First-principles data

CaBAsO5 (space group P3121) was studied in HSE06+BSE, where its index of refraction n at a wavelength of 589 nm accounting for electron-hole attraction equals 1.780.
Cd5Pb3S7Te (space group Cm) was studied in M11, where its calculated minimum direct band gap equals 6.982 eV and its median optical transition energy E_med equals 10.14 eV.
Within DFT-LDA, FeCo5Al4 (space group P4/mmm) (remark: doubtful: it includes the strain energy of another functional's geometry) is found to have a formation enthalpy of -0.52 eV/atom.
Within DFT (PBEsol), Cd2YPt (space group Cmcm) (remark: without LO-TO splitting) is found to have a highest phonon wavenumber at q = 0 (without LO–TO splitting) of 167 cm⁻¹.
Within r2SCAN meta-GGA, B2 RhFe (space group Pm-3m) is found to have a calculated electronic band gap of 0.00 eV.
Within HSE12, Cu4Si (space group I4/m) (-0.5% uniaxial strain along [110]) is found to have a density of states N(E) averaged over approximately E_F ± 0.2 eV of 0.162 states/eV per atom.
C18H10F2N2Te4 (space group P-1) was studied in rVV10, where its volume equals 12.5 A^3/atom.
Within HSE03, Ni3Ag6Sn2Bi (space group P3m1) is found to have a volume of 17.5 A^3/atom.
Within HISS, Mo3Ru2Cu3 (space group R32) is found to have a lowest zone-center optical phonon frequency (negative if imaginary) of 114.7 cm⁻¹.
Within PBE0, ordered In1.5Ga1.5NAs2 (space group P3m1) is found to have a calculated minimum direct band gap of 0.775 eV.
Within r2SCAN meta-GGA, TiOsFeAl (space group F-43m) (+3.6% biaxial strain in the (001) plane) (remark: doubtful) is found to have a mean Fermi velocity ⟨v_F⟩ of 2.655 10⁵ m/s, a spin polarization near the Fermi level of -51.43 %, an orbital magnetic moment of the most magnetic element of 0.086 Bohr magnetons and a strain energy of 26.87 meV per atom.
Within HSE06@PBE, CaBrCl (space group Cmmm) is found to have a calculated minimum direct band gap of 6.341 eV.
SnGeO3 (space group Cmcm) was studied in HSE06 hybrid DFT (remark: doubtful), where its calculated electronic band gap equals 1.12 eV.
Na2ScInCl6 (space group R3) (+0.75% uniaxial strain along [1-100]) was studied in MACE-MPA-0 (machine-learned potential), where its volume equals 28.5 A^3/atom.
Within DFT (PBEsol), Hg3SeTe2 (space group I-4m2) is found to have an a-axis lattice constant of 4.537 angstrom, a lattice parameter c of 19.06 angstrom, a crystal density of 7.924 g cm⁻³ and an average nearest-neighbor distance of 2.751 angstrom.
Within MACE-MPA-0 (machine-learned potential), LuBiO3 (space group R3c) is found to have an incompressibility of 83 GPa.
Sr2Au3Ag4 (space group Fmmm) was studied in r2SCAN meta-GGA, where its density of states N(E) averaged over approximately E_F ± 0.2 eV equals 0.319 states/eV per atom.
ScPb2TaO6 (space group I4/m) was studied in DFT-LDA, where its conduction-band effective mass equals 0.29 m_0.
C7H9NO2S (space group P1) was studied in HISS, where its calculated electronic band gap equals 5.48 eV.
In2Ni3As (space group R-3m) was studied in r2SCAN meta-GGA, where its formation enthalpy equals -0.13 eV/atom.
Mn2Cu3Ge (space group P63/mmc) was studied in DFT (PBEsol) (remark: not the ground state), where its density of states N(E) averaged over approximately E_F ± 0.4 eV equals 0.720 states/eV per atom, its spin polarization near the Fermi level equals -51.30 % and its max. atomic spin moment m_s equals 3.528 Bohr magnetons.
ScPt6Ag (space group P4/mmm) was studied in SevenNet-l3i5 (machine-learned potential), where its isotropic shear modulus μ (Hill approximation) equals 60.85 GPa, its Young's modulus (Voigt–Reuss–Hill average) equals 165.7 GPa, its elastic stiffness c11 equals 252.7 GPa, its elastic stiffness c12 equals 178.3 GPa, its elastic stiffness c13 equals 169.7 GPa and its elastic stiffness c33 equals 258.0 GPa.
Within r2SCAN meta-GGA, VMn2Sn (space group P4/mmm) (remark: doubtful) is found to have a net magnetization of 1.24 μB per atom.
In4SnS4 (space group Pa-3) was studied in HSE06 hybrid DFT, where its calculated electronic band gap equals 2.08 eV.